First-principles data

Task: estimate the LAK + Landauer transport result for C at the Σ3 (112)[1-10] coherent twin boundary in bcc Mo (interstitial, 1.37 solute atoms/nm²) (remark: the same calculation in r2SCAN missed its lab check on pure metals' clean boundaries; may not be converged).
Answer: excess specific resistance relative to the clean boundary 0.070 fΩ m², areal resistance 0.736 fΩ m², mean electron reflectivity 45.9 % and Landauer conductance divided by cross-sectional area 0.6237 ×10¹⁵ S/m²

Q: What does LAK + Landauer transport give for the Σ5 (210) symmetric tilt grain boundary about the [001] axis in L12 Al<sub>3</sub>Sc, with Ta substituting for Sc (2.68 solute atoms/nm²) (remark: the same calculation in r2SCAN missed its lab check on pure metals' clean boundaries; may not be converged)?
A: The excess specific resistance relative to the clean boundary is 0.43 fΩ m², the areal resistance is 1.99 fΩ m², the mean electron reflectivity is 53.3 % and the Landauer conductance divided by cross-sectional area is 0.2679 ×10¹⁵ S/m².

Task: estimate the LAK + Landauer transport result for interstitially dissolved carbon at the asymmetric 86° boundary between (8 -9 1 5) and (4 -3 -1 -15) facing planes in hcp ruthenium (site ranked 80 of 84 by stability with a machine-learned interatomic potential (1 = most stable), 0.97 solute atoms/nm²) (remark: the same calculation in r2SCAN missed its lab check on pure metals' clean boundaries).
Answer: excess specific resistance relative to the clean boundary 0.041 fΩ m², areal resistance 0.863 fΩ m², ⟨R⟩ for electrons impinging from the (8 -9 1 5) grain 55.8 %, ⟨R⟩ for electrons impinging from the (4 -3 -1 -15) grain 61.6 % and Landauer conductance divided by cross-sectional area 0.6797 ×10¹⁵ S/m²

Task: estimate the PBEsol + Landauer transport result for Mn at the Σ9 (114)[1-10] symmetric tilt grain boundary in fcc Cu (substituting for Cu, 0.92 solute atoms per nm²) (remark: the same calculation in r2SCAN missed its lab check on pure metals' clean boundaries; a lower structure may exist; what a magnetic solute adds depends strongly on the functional; may not be converged).
Answer: excess specific resistance relative to the clean boundary 0.039 fΩ m², areal resistance 0.157 fΩ m², mean electron reflectivity 15.1 % and Landauer conductance divided by cross-sectional area 0.9639 ×10¹⁵ S/m²

Q: What does r2SCAN + Landauer transport give for the (101) symmetric tilt grain boundary about the [010] axis in θ-CuAl<sub>2</sub>, with Co replacing Cu (1.08 solute atoms/nm²) (remark: this method missed its lab check on pure metals' clean boundaries; a lower structure of the clean boundary exists; may not be converged)?
A: The excess specific resistance relative to the clean boundary is 0.055 fΩ m², the areal resistance is 0.724 fΩ m², the mean electron reflectivity is 41.4 % and the Landauer conductance divided by cross-sectional area is 0.5720 ×10¹⁵ S/m².

Q: What does LAK + Landauer transport give for the W-substituted Σ5 (310)[001] STGB (Al site) of CsCl-type RuAl (3.55 solute atoms/nm²) (remark: the same calculation in r2SCAN missed its lab check on pure metals' clean boundaries; the solute hardly binds there; the solute's site lies off the boundary plane; may not be converged)?
A: The excess specific resistance relative to the clean boundary is 0.16 fΩ m², the areal resistance is 2.73 fΩ m², the mean electron reflectivity is 78.0 % and the Landauer conductance divided by cross-sectional area is 0.2861 ×10¹⁵ S/m².

Task: estimate the PBEsol + Landauer transport result for P substituting for Ni at the Σ5 (210)[001] symmetric tilt grain boundary in CsCl-type NiAl (1.36 solute atoms per nm²) (remark: the same calculation in r2SCAN missed its lab check on pure metals' clean boundaries; may not be converged).
Answer: excess specific resistance relative to the clean boundary 0.197 fΩ m², areal resistance 0.980 fΩ m², mean electron reflectivity 50.1 % and Landauer conductance divided by cross-sectional area 0.5107 ×10¹⁵ S/m²

Task: estimate the LAK + Landauer transport result for N in the Σ = 5 (210) symmetric tilt boundary of fcc Ir, tilt axis [001] (interstitial, 3.03 solute atoms/nm²) (remark: the same calculation in r2SCAN missed its lab check on pure metals' clean boundaries; the solute changed the boundary's structure).
Answer: excess specific resistance relative to the clean boundary 0.186 fΩ m², areal resistance 0.674 fΩ m², mean electron reflectivity 57.6 % and Landauer conductance divided by cross-sectional area 0.8553 ×10¹⁵ S/m²